Calculated properties

1. GeB4O7 (#31): DFT (r2SCAN) gap slope with pressure -1.2 meV/GPa, theoretical gap slope with log volume 0.17 eV, theoretical least direct gap slope with log volume -1.23 eV, hydrostatic bulk modulus 139 GPa
2. C4H5N3O2 (#14): r²SCAN+rVV10 shifted to the HSE06 gap onset of direct absorption at 1 per μm 5.18 eV, theoretical onset above band gap 0.00 eV, onset of direct absorption at 10 per μm 5.22 eV, direct absorption at 589 nm 0.00 per μm, efficiency of an ideal solar cell 0.5 μm thick by direct absorption 0.0 %
3. CaAg2SnBr6 (calcium silver tin bromide) (#148): r²SCAN+rVV10 electron density of states mass 1.4 m_e, effective density of conduction states at 300 K 4.2e+19 per cm³, distance to the next conduction band 0.25 eV, hole mass 2.6 m_e, hole density of states mass 8.7 m_e, effective density of valence states at 300 K 6.4e+20 per cm³
4. NaSrCuS2 (sodium strontium copper sulfide) (#13): DFT (r2SCAN) mean electron mass 0.48 electron masses
5. RbTl2LaCl6 (R3): r²SCAN+rVV10 volume 34.5 Å³ per atom
6. Nd6Si4S17 (P-1): DFT (r2SCAN) distance to the next valence band 0.00 eV
7. Sr4CaTe5 (strontium calcium telluride) (#139): DFT (r2SCAN) r2SCAN gap without the coupling 2.07 eV
8. Zr3ZnN (zirconium zinc nitride) (#63): DFT (r2SCAN) mean Bader basin volume (Zr) 16.5 Å³, mean Bader basin volume (Zn) 23.6 Å³, mean Bader basin volume (N) 12.5 Å³